gas-phase reaction Mo(N(CH3)2)4 + Si(NH2)4 → Mo(NHSi(NH2)3)(N(CH3)2)3 + HN(CH3)2, second reactant: a molecular model of an amino group; surface modeled: silicon nitride by ωB97M-V//ωB97X-D3(BJ) (remark: another of the model's groups binds in the highest saddle, which may lie too low) -> Eckart transmission coefficient for the highest-energy transition state at 100 °C 2.2, Eckart transmission coefficient for the highest-energy transition state at 200 °C 1.6, Eckart transmission coefficient for the highest-energy transition state at 300 °C 1.4, Eckart transmission coefficient for the highest-energy transition state at 400 °C 1.3
W(110) (clean surface), ordered monolayer of the carboxylic acid C12H22O2 (R-COOH → RCOO* + ½ H2, R = undec-10-enyl), molecular coverage 4.72 nm⁻², 1 per periodic cell by rev-vdW-DF2 (remark: not checked against measurements) -> work function of the bare surface 5.07 eV
interstitial H near the interface of nitrided SiO2 on Si0.75Ge0.25(110) strained to Si, z = 0.5 Å into a-SiO2 (z = 0 at interface 1), nearest bonded atoms 1 N at q = +1 and 1 Si at q = -1 by r²SCAN (remark: one site in one model; one charge is only metastable; the H stays a proton, with its electrons on the stack's own atoms; the same calculation in HSE06 missed its lab check) -> ε(+1/0) − E_VBM, Si0.75Ge0.25 1.08 eV
a-In–Ga–Zn–O with cation ratio In:Ga:Zn = 2:1:3, O atom (bonded to 4 Zn; to 3 Zn without the defect; 2.88 Å from the defect) at an O vacancy holding two H (charge 0; as two H on metals; the missing O was bonded to 3 In and 1 Zn; nearest metals In at 2.0 Å, In at 2.1 Å, Zn at 2.5 Å, In at 2.6 Å and Zn at 3.2 Å) by HSE06 on r²SCAN geometries (remark: such values missed their lab check; a learned potential made the glass) -> NQCC C_Q for ¹⁷O 2.20 MHz
indium zinc oxide (amorphous, 1 In per 5 Zn), Zn atom (bonded to 4 O; 2.50 Å from the defect) at interstitial H (charge -1; as a hydroxyl; nearest metals Zn at 2.3 Å, Zn at 2.5 Å, Zn at 2.5 Å, Zn at 2.5 Å and In at 2.8 Å) by r²SCAN (remark: such values missed their lab check; a learned potential made the glass; it may ionize in a larger cell; metals trap two of the electrons, and in HSE06 such forms are almost never as stable as charge +1; includes a lasting rearrangement of the glass; the sign means little, as η is near 1) -> electric quadrupole interaction constant C_Q(⁶⁷Zn) 21.4 MHz, quadrupolar asymmetry 0.94
amorphous Ga-Zn oxide (Ga:Zn = 1:2), O atom (bonded to 1 Ga and 2 Zn; 3.08 Å from the defect) at interstitial H (charge -1; as a hydroxyl; nearest metals Ga at 2.5 Å, Zn at 2.6 Å, Ga at 2.7 Å, Zn at 2.7 Å and Zn at 2.7 Å) by LAK on r²SCAN geometries (remark: such values missed their lab check; a learned potential made the glass; metals trap two of the electrons, and in HSE06 such forms are almost never as stable as charge +1) -> NQCC C_Q for ¹⁷O 2.41 MHz
Si2CN4 (No. 41), tin on the silicon site by G0W0@r²SCAN + r²SCAN relaxation energies (remark: may be too deep; the host's gap may be too narrow; not converged with the cell's size; not checked against measurements) -> (0/2-) transition level above the valence band 4.21 eV
Pd at the symmetric [1-100] tilt grain boundary with (11-21) boundary plane in hcp Ru, Γ = 1/0.84 atoms/nm² by r²SCAN (remark: not checked against measurements; the host has moments that may be an artifact) -> energy change on moving the solute from a substitutional site in bulk Ru to its most stable site on either fracture surface -1.39 eV
bare InAs(110) facet, reaction AlMe3 → AlMe2* + Me* (dissociative adsorption), periodic surface cell, 1.57 nm² by transition-state theory on ωB97M-V//r²SCAN+rVV10 (remark: r2SCAN+rVV10 missed its lab check on barriers) -> log10 of the rate coefficient in s⁻¹ for crossing the barrier out of the adsorbed state at 100 °C 7.1, log10 of the rate coefficient in s⁻¹ for crossing the barrier out of the adsorbed state at 200 °C 8.4, log10 of the rate coefficient in s⁻¹ for crossing the barrier out of the adsorbed state at 300 °C 9.2, log10 of the rate coefficient in s⁻¹ for crossing the barrier out of the adsorbed state at 400 °C 9.8
Ti2AlN (No. 194), MAX phase, tensile loading along [10-10] under uniaxial-stress conditions by r²SCAN -> true stress at 30% elongation 24.9 GPa
the reaction Cu(acac)* + H* → Cu* + Hacac* on Al/Cu-terminated θ-CuAl2(101), Hacac: acetylacetone (enol), acac: acetylacetonate by rev-vdW-DF2 (remark: this method missed its lab check; the surface itself rearranges; a lower path, on which other bonds change too, may exist; an earlier saddle may be higher) -> ΔE‡ from the separately adsorbed reactants 1.64 eV
polar orthorhombic (Pca21) HfO2 with Mg on 3.12% of the cation sites and Mo on 3.12% of the cation sites, cell and ions relaxed to zero stress, single Hf30MgMoO64 SQS cell, single-domain state, 1 along the long axis, 3 along P measured from the fluorite phase by GGA-PBEsol (remark: not checked against measurements) -> elastic stiffness C11 359 GPa, elastic stiffness C22 382 GPa, elastic stiffness C33 376 GPa, elastic stiffness C23 124 GPa, elastic stiffness C13 106 GPa, elastic stiffness C12 138 GPa
bare tetragonal SrTiO3(001), TiO2-ended, ordered monolayer of the amine C4H11N (R-NH2 → RNH2*, R = butyl), 4.95 molecules per nm², 3 per cell by optB88-vdW on rev-vdW-DF2 geometries (remark: not checked against measurements) -> per-molecule reaction energy ΔE_r (from the uncoated surface and gaseous reactant, ΔE_r < 0 favorable) -1.49 eV
ordered Hf0.5Zr0.5O2 (No. 7), hydrogen interstitial next to scandium on the hafnium site, ordered alloy, lowest-energy configuration for each charge state by HSE (remark: not checked against measurements) -> Ω_rel for q = -2 with E_F at the valence-band maximum 4.0 Å3, Ω_rel for q = -2 with E_F at the conduction-band minimum 0.5 Å3, ∂E^f/∂ε_biax, (001) plane, tensile ε > 0, q = -2, E_F = VBM -17 meV/%, strain derivative of the defect formation energy under uniaxial tension along [100], charge state -2, Fermi level at the VBM 62 meV/%
InP (F-43m) with Al on 6.25% of the In sites (1.2×10²¹ cm⁻³), periodic array of neutral dopants, at the undoped r2SCAN+rVV10 lattice, no spin-orbit coupling by r²SCAN (remark: not checked against measurements) -> doped-to-undoped conduction band velocity ratio at the filling level for one electron per dopant, corrected for supercell band folding 0.98, conduction-band spectral weight after unfolding, at the energy one electron per impurity atom would reach 97 %, Al character of the conduction band at the Fermi level corresponding to one electron per dopant 1.6 %, conduction-band character from the original atom on the dopant site before substitution, at the one-electron-per-dopant Fermi level 3.7 %
Si0.5Ge0.5(100) with all dimers as OH–Si–Ge–H, alternating in orientation along the row, C atom (in C2H5; bonded to 3 H and C) of reacted AlEt3 (split into C4H11AlO (with OH from the slab, with no bond to the surface) and C2H5 (on Si)), surface concentration Γ = 0.82 nm⁻² by HSE06 ΔSCF on r²SCAN+rVV10 geometries (remark: its lab check passed, but had no case like this; one random arrangement of the alloy; other products may be lower) -> E_B(C 1s) (adsorbate-free surface E_vac = 0, calibrated to one experimental line) 289.17 eV